{"compound": "Ta5V2 intermetallic", "space_group": "R-3m, rhombohedral", "method": "PET-OMAD-S (machine-learned potential)", "lowest optical phonon at the zone centre (negative if imaginary) [cm⁻¹]": 75.83}
{"compound": "PbGeTe4", "space_group": "I422, tetragonal", "method": "optB86b-vdW", "calculated band gap [eV]": 0.00}
{"compound": "calcium lanthanum yttrium selenide (Ca4LaYSe6)", "space_group": "C2/m, monoclinic", "method": "GGA-PBEsol", "formation energy [eV/atom]": -1.99}
{"compound": "NaIrSSe", "space_group": "R3m, rhombohedral", "method": "GGA-PBEsol", "volume [Å³/atom]": 22.8}
{"compound": "sodium beryllium phosphide (NaBe4P3)", "space_group": "R-3m, rhombohedral", "method": "PET-OMat-S (machine-learned potential)", "shear modulus (Hill average) [GPa]": 48.57, "Young's modulus (Hill average) [GPa]": 118.2, "elastic constant C11 [GPa]": 176.7, "elastic constant C12 [GPa]": 43.37, "elastic constant C13 [GPa]": 24.00, "elastic constant C33 [GPa]": 111.4}
{"compound": "MgGeN2", "space_group": "R3m, rhombohedral", "method": "GGA-PBEsol", "lowest optical phonon at the zone centre (negative if imaginary) [cm⁻¹]": 150.8, "mean lattice thermal conductivity at 300 K [W/(m K)]": 48.47, "lattice thermal conductivity across the c axis at 300 K [W/(m K)]": 55.13, "lattice thermal conductivity along the c axis at 300 K [W/(m K)]": 35.16, "mean lattice thermal conductivity at 300 K with a single isotope of each element [W/(m K)]": 54.65}
{"compound": "AgCuZn2 intermetallic", "space_group": "P4/mmm, tetragonal", "method": "PET-OMAD-S (machine-learned potential)", "lowest optical phonon at the zone centre (negative if imaginary) [cm⁻¹]": 105.5}
{"compound": "PbGe", "space_group": "Imm2", "method": "LDA", "lowest optical phonon at the zone centre (negative if imaginary) [cm⁻¹]": 22.45}
{"compound": "Mg3Sc6HfTi2 intermetallic", "space_group": "Cmmm, orthorhombic", "method": "r²SCAN", "mean distance from Ti to its 12 nearest neighbours [Å]": 3.112}
{"compound": "barium lanthanum cobalt selenide (BaLaCoSe4)", "space_group": "I4mm, tetragonal", "method": "AM05", "density of states within about 0.2 eV of the Fermi level [states/eV per atom]": 0.549}
{"compound": "cesium osmium fluoride (CsOsF6)", "space_group": "R-3, rhombohedral", "system": "-1.5% uniaxial strain along [1-100]", "method": "HSE06", "net magnetic moment [μB/atom]": 0.38}
{"compound": "La4AgAl intermetallic", "space_group": "P4/mmm, tetragonal", "method": "r²SCAN", "density of states within about 0.4 eV of the Fermi level [states/eV per atom]": 1.129}